* NaRhS2 (sodium rhodium sulfide) (P-3m1): PBEsol (remark: doubtful) orientationally averaged electronic relative permittivity εr,∞ 11.53, long-wavelength index of refraction (isotropic average) 3.396
* YSi2TaSe8 (I-4m2): r2SCAN (remark: doubtful) orientationally averaged electronic relative permittivity εr,∞ 10.88, long-wavelength index of refraction (isotropic average) 3.298
* ScKTe2 (P-421m): PBEsol (remark: doubtful) orientationally averaged electronic relative permittivity εr,∞ 10.51, long-wavelength index of refraction (isotropic average) 3.241
* Cs2SeI4 (I4/mmm), -3% biaxial strain in the (001) plane: r²SCAN+D4 orientationally averaged electronic relative permittivity εr,∞ 3.965, long-wavelength index of refraction (isotropic average) 1.991
* NaCuC2 (P4/mmm), +1% uniaxial strain along [100], other dimensions held: r²SCAN+D4 (remark: doubtful) orientationally averaged electronic relative permittivity εr,∞ 4.573, long-wavelength index of refraction (isotropic average) 2.138
* Ca2RuH6 (calcium ruthenium hydride) (Fm-3m): r2SCAN orientationally averaged electronic relative permittivity εr,∞ 4.309, long-wavelength index of refraction (isotropic average) 2.076, Δn (ne − no) 0.000
* KNaC2N2 (Pmc21): r2SCAN orientationally averaged electronic relative permittivity εr,∞ 1.614, long-wavelength index of refraction (isotropic average) 1.271 [experiment: KNaC2N2 (phase not stated): refractive index = 1.465 (at 589 nm)]
* SrCdSn2O6 (strontium cadmium tin oxide) (R3): r2SCAN orientationally averaged electronic relative permittivity εr,∞ 3.967, long-wavelength index of refraction (isotropic average) 1.992, Δn (ne − no) -0.055
* KCd2InSe2S2 (Fmm2): PBEsol (remark: doubtful) orientationally averaged electronic relative permittivity εr,∞ 6.222, long-wavelength index of refraction (isotropic average) 2.494
* SrSe3 (P-421m): PBEsol (remark: doubtful) orientationally averaged electronic relative permittivity εr,∞ 10.81, long-wavelength index of refraction (isotropic average) 3.288
* SrAl2Ge2O8 (P-3): r2SCAN orientationally averaged electronic relative permittivity εr,∞ 2.632, long-wavelength index of refraction (isotropic average) 1.622, Δn (ne − no) 0.001
* Zn4SSe2Te (I-42m): PBEsol (remark: doubtful) orientationally averaged electronic relative permittivity εr,∞ 7.592, mean κ_lat (T = 300 K) 11.82 W/m·K, κL perpendicular to c at room temperature 11.81 W/m·K, lattice thermal conductivity parallel to c (300 K) 11.85 W/m·K, mean κ_lat of the monoisotopic crystal at room temperature 12.30 W/m·K, long-wavelength index of refraction (isotropic average) 2.755
* MgCd3Se4 (magnesium cadmium selenide) (R3m), on the lattice of MgCd3S4: r2SCAN orientationally averaged electronic relative permittivity εr,∞ 5.766, long-wavelength index of refraction (isotropic average) 2.401
* Rb2CuBi intermetallic (Cmcm): PBEsol (remark: doubtful) orientationally averaged electronic relative permittivity εr,∞ 7.663, long-wavelength index of refraction (isotropic average) 2.768
* HfZrO4 (Pc): r2SCAN orientationally averaged electronic relative permittivity εr,∞ 4.698, long-wavelength index of refraction (isotropic average) 2.167
* NaLiCdSnS3Se (P1): PBEsol orientationally averaged electronic relative permittivity εr,∞ 5.165, long-wavelength index of refraction (isotropic average) 2.273